formula & symmetry & case & theory & d_Fe–O (3 nearest O) [angstrom] & d$_{NN}$(Fe–In) [angstrom] \\
\hline
bixbyite In2O3 & Ia-3 & interstitial Fe, charge +2, 4 unpaired electrons & GGA-PBEsol & 1.90 & 2.49 \\